Computed values

According to r²SCAN, CrGe3 (P42/mnm) has a highest magnetic moment on any atom of 0.79 Bohr magnetons, a magnetisation μ_0M of 0.00 T, a spin polarization ratio at the Fermi energy (absolute value) of 0.00 % and a magnetic energy difference ΔE = E_other − E_FM (lowest-energy other order) of -15 meV per magnetic atom. At the r²SCAN level, orthorhombic yttrium rhodium zinc silicide YRhZnSi (Pnma) shows a crystallographic density D_x of 6.87 g/cm³, an E_hull (compound itself excluded from the hull) of 105 meV atom⁻¹, a cohesion energy of 4.74 eV per atom and a DOS at the Fermi level of 0.43 per eV per atom.